crystal & symmetry & method & formation energy from the elements [eV/atom] & experiment \\
\hline
Li2CdGa2O5 & C222 & HSE & -1.85 & - \\
CuZn & P2$_{1}$3 & r²SCAN & -0.05 & CuZn (Pm-3m): formation enthalpy -23 kJ/mol \\
HgCd$_{2}$BeTe$_{4}$ & P$\bar{4}$m2 & r2SCAN+rVV10 & -0.36 & - \\
Ge$_{4}$Te$_{3}$S & R$\bar{3}$m & r2SCAN+rVV10 & -0.10 & - \\
Th$_{2}$CN & R$\bar{3}$m & r²SCAN & -1.10 & - \\
SnGeTeSe & Cm & r²SCAN & -0.21 & - \\
Cu$_{3}$TiTa$_{3}$O$_{11}$ & Cc & r2SCAN+U & -2.52 & - \\
AgAl4 & R-3m & r²SCAN & -0.01 & - \\